{"compound": "TaNbO4", "space_group": "I4_1/a", "method": "DFT-r2SCAN", "shear modulus [GPa]": 96, "Young's modulus [GPa]": 255}
{"compound": "Laves phase KBi2", "method": "r2SCAN+rVV10", "shear modulus [GPa]": 9, "Young's modulus [GPa]": 25}
{"compound": "Cr4ZnGaC2", "space_group": "P-6m2", "method": "DFT-PBEsol", "shear modulus [GPa]": 131, "Young's modulus [GPa]": 324}
{"compound": "Ga4SbSe3", "space_group": "I4/mmm", "method": "r2SCAN+rVV10", "shear modulus [GPa]": 35, "Young's modulus [GPa]": 90}
{"compound": "CaZn(CO3)2", "space_group": "R-3", "method": "DFT-r2SCAN", "shear modulus [GPa]": 42, "Young's modulus [GPa]": 111}
{"compound": "NbNiSi2", "space_group": "Pnma", "method": "DFT-r2SCAN", "shear modulus [GPa]": 71, "Young's modulus [GPa]": 187}
{"compound": "Mg2CdZn2Se5", "space_group": "C2", "method": "DFT-r2SCAN", "shear modulus [GPa]": 21, "Young's modulus [GPa]": 56}
{"compound": "TiNb2C3", "space_group": "C2/m", "method": "DFT-r2SCAN", "shear modulus [GPa]": 212, "Young's modulus [GPa]": 514}
{"compound": "Ba2Zn3Si", "space_group": "Fmmm", "method": "DFT-r2SCAN", "shear modulus [GPa]": 22, "Young's modulus [GPa]": 54}
{"compound": "Sc4BS3", "space_group": "R-3m", "method": "DFT (LDA)", "shear modulus [GPa]": 52, "Young's modulus [GPa]": 136}
{"compound": "CaCd4O5", "space_group": "I4/m", "method": "DFT-r2SCAN", "shear modulus [GPa]": 58, "Young's modulus [GPa]": 154}
{"compound": "Ca4Ti3O10", "space_group": "Pbca", "method": "r2SCAN+U+rVV10", "shear modulus [GPa]": 91, "Young's modulus [GPa]": 232}
{"compound": "BaRh3Ga2", "space_group": "P6/mmm", "method": "DFT-r2SCAN", "shear modulus [GPa]": 62, "Young's modulus [GPa]": 159}
{"compound": "Cs2AgTaS4", "space_group": "Fddd", "method": "r2SCAN+rVV10", "shear modulus [GPa]": 8, "Young's modulus [GPa]": 20}
{"compound": "HfTi3", "space_group": "P6_3/mmc", "method": "DFT-r2SCAN", "shear modulus [GPa]": 53, "Young's modulus [GPa]": 137}
{"compound": "Ba3Zn4", "space_group": "Cmcm", "method": "DFT-r2SCAN", "shear modulus [GPa]": 7, "Young's modulus [GPa]": 18}
{"compound": "Cu2In2SiS6", "space_group": "C2", "method": "DFT-r2SCAN", "shear modulus [GPa]": 26, "Young's modulus [GPa]": 68}
{"compound": "3R-MoS2", "space_group": "R3m", "experiment": "MoS2 (phase not stated): Young's modulus 270 GPa (ultrathin 2D layer)", "method": "r2SCAN+rVV10", "shear modulus [GPa]": 39, "Young's modulus [GPa]": 96}
{"compound": "PrAgAl2", "space_group": "R-3m", "method": "DFT-r2SCAN", "shear modulus [GPa]": 43, "Young's modulus [GPa]": 110}
{"compound": "Ag2HgSiTeS3", "space_group": "Cm", "method": "r2SCAN+rVV10", "shear modulus [GPa]": 15, "Young's modulus [GPa]": 42}
{"compound": "SrZr5O11", "space_group": "Cmcm", "method": "DFT-r2SCAN", "shear modulus [GPa]": 61, "Young's modulus [GPa]": 162}
{"compound": "ZrCu2Si2", "space_group": "I4/mmm", "method": "DFT-r2SCAN", "shear modulus [GPa]": 77, "Young's modulus [GPa]": 198}
{"compound": "Ho4C2As", "space_group": "Cmcm", "method": "DFT-r2SCAN", "shear modulus [GPa]": 66, "Young's modulus [GPa]": 164}
{"compound": "FeGeSi30", "space_group": "P1", "method": "DFT-r2SCAN", "shear modulus [GPa]": 64, "Young's modulus [GPa]": 156}
{"compound": "Pt2PdSi", "space_group": "Cmcm", "method": "DFT-r2SCAN", "shear modulus [GPa]": 41, "Young's modulus [GPa]": 117}
{"compound": "TiCuIn", "space_group": "P6_3/mmc", "method": "DFT-r2SCAN", "shear modulus [GPa]": 56, "Young's modulus [GPa]": 143}
{"compound": "Ni3TeSe", "space_group": "P2_1/m", "method": "r2SCAN+rVV10", "shear modulus [GPa]": 42, "Young's modulus [GPa]": 111}
{"compound": "La3Sb5O12", "space_group": "I-43m", "method": "DFT-r2SCAN", "shear modulus [GPa]": 38, "Young's modulus [GPa]": 94}
{"compound": "Mg3Se2S", "space_group": "P-3m1", "method": "r2SCAN+rVV10", "shear modulus [GPa]": 51, "Young's modulus [GPa]": 124}
{"compound": "SnS2", "space_group": "Pa-3", "method": "r2SCAN+rVV10", "shear modulus [GPa]": 32, "Young's modulus [GPa]": 87}
{"compound": "ZnAl4As4S", "space_group": "R3m", "method": "DFT-r2SCAN", "shear modulus [GPa]": 43, "Young's modulus [GPa]": 108}
{"compound": "LiCoMnO4", "space_group": "P4_122", "method": "DFT-r2SCAN", "shear modulus [GPa]": 81, "Young's modulus [GPa]": 208}